Simulation summary

crystal, symmetry, case, theory, remark, result
the reaction Hf(cyclo[CCHCHCHCH])Cp(NH)* → Hf(cyclo[CCHCHCHCH])(Cp)* + NH* on Hf/N-terminated HfN(100), -, -, harmonic transition-state theory on r2SCAN+rVV10//rev-vdW-DF2, the same calculation in rev-vdW-DF2 missed its lab check on barriers, "log₁₀ of the forward rate constant k_f (s⁻¹) at 200 °C -12.5; log₁₀ of the forward rate constant k_f (s⁻¹) at 300 °C -8.2; log₁₀ of the forward rate constant k_f (s⁻¹) at 400 °C -5.2; log₁₀(k_−1/s⁻¹), reverse step, per site with θ = 1 for each reacting adsorbate, T = 300 °C 6.9"
Mo3Si, Pm-3n, Ge on Mo's site, optB86b-vdW on r2SCAN geometries, not checked against measurements, "defect formation energy of dissolved Ge, chemical potentials fixed by bulk Ge and bulk Mo 1.98 eV"
o-hafnium(IV) oxide, Pca2_1, "(Si_Hf + C_O) complex, charge +1, spin 1/2, on the O site with 4 Hf at a mean 2.18 Å, about C1 symmetry, nucleus: Hf with 6 O at 1.99 to 2.28 Å and 1 C at 2.35 Å, 2.35 Å from the atom with the most spin", PBEsol on HSE06 geometries, the electron may be partly the host's own; the isotropic part lacks core polarization, A_iso(¹⁷⁷Hf) -8.07 MHz; axial part (A∥ − A_iso)/2 of the ¹⁷⁷Hf hyperfine tensor -0.61 MHz
"B/1H-WS2 (one B atom, free-standing monolayer, one top-side V_S)", -, saddle-point configuration for penetration, rev-vdW-DF2 on r2SCAN+rVV10 geometries, bonds of the sheet break open, total magnetic moment μ_tot (spin contribution) 1 Bohr magnetons